HSE06 ΔSCF on r2SCAN+rVV10 geometries predicts that a Pt atom (bonded to 4 C, and to N of the surface) of intact adsorbed Pt(MeCp)Me3 on bare (10-10) face of GaN (adsorption density 1.01 nm⁻²) (remark: its lab check passed, but had no case like this; partly dissociated, with a bond stretched by over 18%; its calibration, in a metal, may not carry over; at best metastable, as a reacted form is lower; less sure for a transition metal in a compound) has a Pt 4f7/2 core-level binding energy (CLBE, from the surface's pre-adsorption vacuum level, aligned to one measured peak) of 78.70 eV.